Formula, Symmetry, Functional, Formation energy [eV per atom]
Ba3Zr2S7, C2, r²SCAN+rVV10, -2.18
TmAgSe2, P2_12_12_1, r²SCAN, -1.41
B11 TiAu, P4/nmm, r²SCAN, -0.47
Rh2CoAl, Fm-3m, r²SCAN, -0.55
CaPb2CdTe2O12, P-3, r²SCAN+rVV10, -1.44
RbTlTi2O5, Cm, HSE06, -2.55
TaS (tantalum monosulfide), P4/nmm, r²SCAN+rVV10, -0.75
CsOs12Si10As2, P4/mmm, r²SCAN, -0.30
Cu2MoO4, R-3, r²SCAN+U, -1.28
ScMg2Ni, Pmmm, r²SCAN, -0.24
BaZr2Ir3Al3, P4/nmm, r²SCAN, -0.71
MnAl2Ge, Cmcm, r²SCAN, -0.09